Simulation summary

With DFT-PBEsol, we obtain for cubic Ni$_3$Ru (#221) a calculated bandgap of 0.00 eV.